Computed values

According to r²SCAN, Ta2Mn3Si [P6_3/mmc, no. 194] has a reflectance (450 nm) of 54 %, a reflectance (550 nm) of 57 %, a reflectance (633 nm) of 59 % and a reflectance (650 nm) of 59 %. According to r²SCAN, Sc4Pd2InGa [R-3m, no. 166] has a reflectance (450 nm) of 37 %, a reflectance (550 nm) of 36 %, a reflectance (633 nm) of 36 % and a reflectance (650 nm) of 36 %. At the r²SCAN level, Cr3Pt [Pm-3n] shows a reflectance (450 nm) of 51 %, a reflectance (550 nm) of 51 %, a reflectance (633 nm) of 54 % and a reflectance (650 nm) of 55 %. At the r²SCAN level, Cu4AgZn8 [I4/mmm] shows a reflectance (450 nm) of 75 %, a reflectance (550 nm) of 75 %, a reflectance (633 nm) of 75 % and a reflectance (650 nm) of 75 %. According to r²SCAN, La3In2Al [P-3m1, no. 164] has a reflectance (450 nm) of 61 %, a reflectance (550 nm) of 62 %, a reflectance (633 nm) of 56 % and a reflectance (650 nm) of 57 %. According to r²SCAN, LaRhCuAl2 [P4/nmm, no. 129] has a reflectance (450 nm) of 52 %, a reflectance (550 nm) of 57 %, a reflectance (633 nm) of 60 % and a reflectance (650 nm) of 60 %. According to r²SCAN, Mg4Pd15Sn [P4/mmm, no. 123] has a reflectance (450 nm) of 62 %, a reflectance (550 nm) of 60 %, a reflectance (633 nm) of 59 % and a reflectance (650 nm) of 59 %. At the r²SCAN+rVV10 level, RbSn4S8 [C2/m, no. 12] shows a reflectance (450 nm) of 21 %, a reflectance (550 nm) of 17 %, a reflectance (633 nm) of 15 % and a reflectance (650 nm) of 14 %.